| Formula | System | Theory | Remark | Lattice constant a [Å] | Lattice constant c [Å] |
|---|---|---|---|---|---|
| indium- and gadolinium-codoped wurtzite AlN, with 4.17% and 4.17% of cation sites occupied, respectively | stress-free, Al44In2Gd2N48 SQS supercell, one configuration | LDA | not checked against measurements | 3.136 | 5.005 |